Simulation summary

r²SCAN run on Ga5N4 (gallium nitride) (P3m1) finished: ratio of the second-greatest to the greatest of the three principal plasma energies = 1, share of sunlight that a flat surface absorbs = 69 %, transmittance of daylight through a film 200 nm thick = 3 %, plasmonic quality −ε1/ε2 at 555 nm = 0.00, reflectance at 555 nm = 23 %, contrast of the reflectance between polarisations at 555 nm = 6 points